DFT results

Compound	Case	Functional	Remark	Equilibrium charge state for EF = E_VBM of 4H-SiC [e]	Equilibrium defect charge with EF aligned to the bottom of the conduction band of 4H-SiC [e]
C-site O near the boundary between SiO₂ and polar-face 4H-SiC	4H-SiC(0001̄)/a-SiO₂, C face, interface 2, 0.1 Å into a-SiO₂, site coordinated by 4 Si	HISS	one site in one model; shallow levels aren't counted	2	0.00